Simulation summary

1. a free-standing (011) film of 8 cation layers cut from polar orthorhombic (Pca21) ZrO2, polar axis c, with 1 NH3 taken up on each face per 38 Å² cell: r2SCAN+rVV10 (remark: not checked against measurements; includes the effect of the field from its faces' net charge; the bare film is only metastable; it may have no barrier to the lower form; only metastable) total-energy change on adsorption per NH3 added to the pristine slab (negative if stabilizing) -1.306 eV
2. unsupported 6-cation-layer Hf0.5Zr0.5O2 (001) slab cleaved from the tetragonal P42/nmc phase, alternating Hf/Zr planes, 2 Cl substituting for each of 1 O per 26 Å² per side, indexed to a 3.6 × 3.6 × 5.2 Å cell: r2SCAN on r2SCAN+rVV10 geometries (remark: not checked against measurements; the bare film is only metastable; it may have no barrier to the lower form; only metastable) formation energy of the Cl-substituted slab from the clean slab and HCl with loss of H2O, per O replaced by 2 Cl (negative if favourable) -0.176 eV
3. a free-standing (100) film of 6 cation layers cut from antipolar orthorhombic (Pbca) HfO2, indexed on a 10.0 × 5.2 × 5.0 Å cell, with 4 H2O taken up on each face per 26 Å² cell: HSE06 on r2SCAN+rVV10 geometries (remark: the same calculation in r2SCAN+rVV10 missed its lab check; the bare film is only metastable) total-energy change on adsorption per H2O added to the pristine slab (negative if stabilizing) -1.064 eV